[LAK ΔSCF on r2SCAN geometries] amorphous form of InGaZnO4, O atom (of a hydroxyl; neighbours Ga at 1.86 Å (which has 5 O), In at 2.14 Å (5 O); H at 0.982 Å; 0.98 Å from the defect) at interstitial H (charge -1; as a hydroxyl; nearest metals Ga at 2.3 Å, In at 2.8 Å, In at 2.9 Å, In at 3.2 Å and In at 3.3 Å) (remark: a learned potential made the glass; it may ionize in a larger cell; metals trap two of the electrons, and in HSE06 such forms are almost never as stable as charge +1; without the cell's charged background, about 0.2 eV higher per unit of positive charge): ΔBE(O 1s) relative to the O mean in the defect-free film = 1.47 eV
[r2SCAN ΔSCF] quartz (O2Si) [P3221], Hf_Si–B_Si pair, charge -1, atom: O with 1 B at 1.46 Å and 1 Hf at 1.89 Å, 1.5 Å from the defect (remark: such values missed their lab check): O 1s core-level shift relative to the perfect crystal = -3.00 eV, initial-state contribution to the O 1s core-level shift relative to the perfect crystal = -2.23 eV, screening contribution to the O 1s binding-energy shift with respect to the pristine crystal = -0.77 eV
[PBEsol ΔSCF on HSE06 geometries] a-HfO2 on a-In3GaZn2O8, O atom (bonded to 1 H at 0.96 Å, 1 Zn at 2.14 Å and 2 Hf at 2.15 to 2.76 Å; bonded to the added H; 1.0 Å into the amorphous HfO2 from the interface) at interstitial H (charge +1; 0.2 Å into the amorphous HfO2 from the interface) in a stack (remark: atoms' shifts narrowly missed their lab check; one small model of the interface; includes this model's interface dipole): O 1s XPS peak shift toward higher binding energy from the average position inside the amorphous In3GaZn2O8 before the defect is introduced = 1.55 eV, initial-state contribution to the O 1s core-level shift relative to the mean line position inside defect-free amorphous In3GaZn2O8 = 0.78 eV, O 1s final-state shift, referenced to the mean peak position in the interior of the pristine amorphous In3GaZn2O8 = 0.77 eV
[HSE06 ΔSCF] a-Al2O3 on a-In3GaZn2O8, O atom (bonded to 1 H at 0.97 Å, 1 Al at 1.96 Å and 2 In at 2.19 to 2.46 Å; bonded to the added H; 0.5 Å into the amorphous Al2O3 from the interface) at interstitial H (charge +1; 1.2 Å into the amorphous Al2O3 from the interface) in a stack (remark: atoms' shifts narrowly missed their lab check; one small model of the interface; includes a wider rearrangement of the stack; includes this model's interface dipole): O 1s XPS peak shift toward higher binding energy from the average position inside the amorphous In3GaZn2O8 before the defect is introduced = 2.11 eV
[r2SCAN ΔSCF on r2SCAN+rVV10 geometries] distorted form of the adsorbate-free c-TaN(100) surface, O atom (in OH; bonded to H, and to Ta of the surface) of reacted acetylacetone (enol) (split into C5H7O (on Ta) and OH (on Ta)), coverage 0.65 per nm² (remark: not checked against measurements; the thin slab distorts; the surface is metastable, as it has a lower form; the slab is probably too thin, so it may be 0.4 eV off; other products may be lower): core-level O 1s binding-energy shift (relative to O bonded to H and C in gaseous Hacac, after adding the adsorbate-free surface's work function) = -4.21 eV, initial-state part of the O 1s shift (relative to O bonded to H and C in gaseous Hacac, after adding the adsorbate-free surface's work function) = -1.46 eV, final-state (screening) part of the O 1s shift (relative to O bonded to H and C in gaseous Hacac, after adding the adsorbate-free surface's work function) = -2.75 eV
[LAK ΔSCF on r2SCAN geometries] amorphous In-Ga-Zn oxide (In:Ga:Zn = 1:1:2), O atom (neighbours Zn at 1.88 Å (which has 3 O), In at 2.12 Å (5 O), In at 2.19 Å (5 O); 2.44 Å from the defect) at an O vacancy (charge +2; the missing O was bonded to 1 In and 3 Zn; nearest metals In at 2.1 Å, Zn at 2.3 Å, Zn at 2.5 Å, Zn at 2.8 Å and Ga at 3.4 Å) (remark: not checked against measurements; a learned potential made the glass; without the cell's charged background, about 0.2 eV higher per unit of positive charge): ΔBE(O 1s) relative to the O mean in the defect-free film = -0.16 eV
[PBEsol ΔSCF on HSE06 geometries] a-HfO2 on a-Al2O3, O atom (bonded to 3 Al at 1.80 to 1.86 Å; 4.1 Å from the defect's centre; 2.8 Å into the amorphous Al2O3 from the interface) at interstitial H (charge -1; 0.1 Å into the amorphous HfO2 from the interface) in a stack (remark: atoms' shifts narrowly missed their lab check; one small model of the interface; includes a wider rearrangement of the stack; the band offset between the layers probably has the wrong sign): O 1s XPS peak shift toward higher binding energy from the average position inside the amorphous HfO2 before the defect is introduced = 0.46 eV, initial-state contribution to the O 1s core-level shift relative to the mean line position inside defect-free amorphous HfO2 = -0.55 eV, O 1s final-state shift, referenced to the mean peak position in the interior of the pristine amorphous HfO2 = 1.01 eV
[RPBE ΔSCF on r2SCAN+rVV10 geometries] clean Cu(111), O atom (in Cl2OP; bonded to P, and to Cu of the surface) of reacted POCl3 (split into Cl2OP (on Cu) and Cl (on Cu)), coverage 1.14 per nm² (remark: not checked against measurements; other products may be lower): ΔEB(O 1s) relative to P-bonded O in POCl3 gas with the surface's pre-adsorption work function added = -2.82 eV